First-principles data

Task: estimate the r2SCAN result for a Ga atom (with a share of the trapped electrons; neighbours O at 1.96, 2.01 and 2.03 Å; nearest metal Ga at 3.11 Å; 1.55 Å from the defect) at an O vacancy (charge 0; the missing O was bonded to 1 In and 3 Ga; nearest metals Ga at 1.5 Å, Ga at 2.0 Å, Ga at 2.4 Å, In at 2.5 Å and Ga at 3.2 Å) in a-InGaZnO (In:Ga:Zn = 1:4:1) (remark: not checked against measurements; a learned potential made the glass; with the core hole its sign may differ).
Answer: initial-state Ga 1s binding energy relative to the average for gallium in the defect-free film -0.17 eV and change in the atom's initial-state Ga 1s binding energy on introducing the defect -0.54 eV

Task: estimate the rev-vdW-DF2 result for the surface step SiH$_3$CH$_3$* → CH$_3$* + SiH$_3$* on Si-terminated tetragonal MoSi$_2$(112) with a preadsorbed Si coverage of 16.9 nm⁻² (cell cross-section 1.24 nm^2) (remark: this method missed its lab check on clean surfaces' barriers; the layer has a lower arrangement that the search missed; the surface itself rearranges; counts from the reactant's rearranged layer; the top may be too high, as its layer is in a higher form than the reactant's; the clean surface was searched harder than the layer).
Answer: change in apparent activation energy relative to the clean surface, both measured from the gas phase 0.16 eV

Task: estimate the r2SCAN+rVV10 result for a free-standing (111) slab of polar orthorhombic (Pca21) ZrO$_2$ with 6 cation layers (polar axis c, with 1 × (OH⁻ added on the positive face and H⁺ added on the negative face), doped with 1 Ti for Zr per 46 Å² cell, dopants in the outermost cation layer at the polarization's negative face) (remark: not checked against measurements; sensitive to the arrangement of H).
Answer: ΔE$_{vac}$(doped) − ΔE$_{vac}$(undoped) with ΔE$_{vac}$ taken as positive minus negative polar face -0.12 eV

Task: estimate the PBEsol result for an iron dopant on a zirconium site in monoclinic ZrO$_2$ (net charge: -1, number of unpaired electrons: 5).
Answer: shortest Fe–O interatomic distance 1.95 Å, bond-stretching force constant k between Fe and its nearest O neighbor 4.1 eV/Å², separation of iron from its 2nd nearest neighbouring oxygen atom 1.95 Å, Fe–O stretching force constant for the 2nd nearest O atom 3.6 eV/Å², distance between Fe and its 3rd closest O neighbor 2.08 Å and Fe–O bond-stretching force constant k (3rd closest O atom) 1.4 eV/Å²

Task: estimate the r2SCAN result for BP in F-43m (in tension along [100], other stresses relaxed).
Answer: true stress in tension at 15% strain 46.0 GPa, true stress in tension at 17.5% strain 52.0 GPa, true stress in tension at 20% strain 57.4 GPa, true stress in tension at 22.5% strain 62.0 GPa, true stress in tension at 25% strain 65.9 GPa and true stress in tension at 27.5% strain 68.9 GPa

Q: What does DD-RSH-CAM give for a rhenium dopant on a cadmium site in wurtzite CdS in P6$_3$mc?
A: The most positive stable charge state is 3 e and the lowest charge state that is stable is 0.00 e.

Q: What does transition-state theory on r2SCAN+rVV10 give for an adsorbed Zn monomer at a type-B step (triangular microfacet) on Al(111) (remark: this method missed its lab check on barriers)?
A: The hopping rate per path along the step edge, at its foot, at 25 °C is 6.4e+06 s⁻¹, the hopping rate per path along the step edge, at its foot, at 100 °C is 8.6e+07 s⁻¹, the hopping rate per path along the step edge, at its foot, at 250 °C is 1.7e+09 s⁻¹ and the hopping rate per path along the step edge, at its foot, at 400 °C is 8.6e+09 s⁻¹.

Task: estimate the r2SCAN result for near-interfacial O_i defect in an a-Al$_2$O$_3$/a-InGa$_3$Zn$_2$O$_8$ stack (3.6 Å from interface 1 in a-Al$_2$O$_3$, coordinated by 1 Al and 1 O in the +1 charge state and by 4 Al in the -2 charge state) (remark: one site in one model; a metastable level in HSE06; the glass itself may hold the carrier; the same calculation in HSE06 missed its lab check).
Answer: thermodynamic charge-state transition energy (0/-1) measured from the valence band top of amorphous InGa$_3$Zn$_2$O$_8$ 1.12 eV

Q: What does harmonic transition-state theory on RPBE//rev-vdW-DF2 give for the reaction Ir(EtCp)(cod)* → Ir(cyclo[C(CHCH3)CHCHCHCH])(cod)* + H* on Ir(111) precovered with 5.6 CO per nm² (1.61 nm² cell, cod: 1,5-cyclooctadiene) (remark: the barrier may be too high, as the path starts above the reactants' lowest state; only an estimate, as no saddle converged; may be too fast, as any rise to the separated fragments isn't counted; the reactant is unbound in this method, so this means little)?
A: The lg(k$_{fwd}$/s⁻¹) at 200 °C is 1.0, the lg(k$_{fwd}$/s⁻¹) at 300 °C is 3.1 and the lg(k$_{fwd}$/s⁻¹) at 400 °C is 4.6.

Task: estimate the r2SCAN + transition-state theory with a kT/h prefactor result for near-interface V_O, SiO$_2$ on Si-strained Si$_{0.75}$Ge$_{0.25}$(001) (0.9 Å into the Si0.75Ge0.25 from interface 1, total charge 0, reaction: among the atoms of Si-Si + NH3, a step that breaks N-H and forms Si-H) (remark: one path at one site in one model; a more direct path may be much lower; not checked against measurements).
Answer: log₁₀ of the forward reaction rate (s⁻¹) including zero-point energy at 125 °C 9.6, log₁₀ of the forward reaction rate (s⁻¹) including zero-point energy at 400 °C 11.2, base-10 logarithm of the reverse rate constant (s⁻¹) including zero-point energy at 125 °C 2.7 and base-10 logarithm of the reverse rate constant (s⁻¹) including zero-point energy at 400 °C 7.1

Q: What does PBE0-D3(BJ)//ωB97X-D3(BJ) give for the reactant complex of the gas-phase abstraction Ru(CH2CHCHCH2)(PhEt) + O → Ru(cyclo[C(CHCH3)CHCHCHCHCH])(CH2CHCHCH2) + OH (triplet; PhEt: ethylbenzene) (remark: not checked against measurements)?
A: The relative enthalpy ΔH at 298 K (isolated reactants taken as zero) is -211.0 kJ mol⁻¹.

Task: estimate the rev-vdW-DF2 result for Ni(iPr-dad)2 adsorbed on Al-terminated NiAl(100) (iPr-dad: 1,4-diisopropyl-1,4-diazabutadiene) (remark: this method missed its lab check on binding energies).
Answer: harmonic ΔG$_{ads}$ at 200 °C, 10 Pa -1.07 eV, harmonic ΔG$_{ads}$ at 300 °C, 10 Pa -0.73 eV and harmonic ΔG$_{ads}$ at 400 °C, 10 Pa -0.40 eV

Q: What does HSE06 give for an iridium dopant on a tin site in tetragonal rutile SnO$_2$ (most stable configuration of each charge state) (remark: the supercell may bias an open shell's anisotropy; not checked against measurements)?
A: The biaxial strain coefficient of the formation energy ((001) plane, tensile strain positive) in charge state +2, Fermi energy at the valence-band maximum is 126 meV/% and the strain coefficient of the formation energy for uniaxial stress along [100], tension positive, charge state q = +2, E$_F$ = VBM is 26 meV/%.

Task: estimate the rev-vdW-DF2 result for adsorbed RuCl4 on Ru(0001) with preadsorbed Zn at 15.7 atoms/nm² (1.02 nm² cell).
Answer: shortest Ru–Zn bond length between adsorbate and surface 2.53 Å, shortest Cl–Zn bond length between adsorbate and surface 2.48 Å and length of the Ru–Cl bond in the adsorbed state 2.40 Å

Q: What does RPBE//r2SCAN+rVV10 give for the removal of one surface atom as CF(g) on diamond(100)-(2×1), with one H on each dimer atom, after replacing 4.0 H per nm² by F (1.01 nm^2 surface supercell) (remark: not checked against measurements; an upper bound)?
A: The E$_{removal}$ (easiest site found, any ligands from the surface) is 8.29 eV.

Task: estimate the CCSD(T)//ωB97X-D3(BJ) result for the gas-phase dissociative ionization e⁻ + Rh(Me-amd) → Rh + Me-amd⁺ (rearranged) + 2 e⁻ (Me-amd: N,N'-dimethylacetamidinato) (remark: not checked against measurements; a ground state's spin is unsure; spin-contaminated; an atom's spin-orbit lowering may be too small).
Answer: 0 K thermochemical limit for the reaction 11.27 eV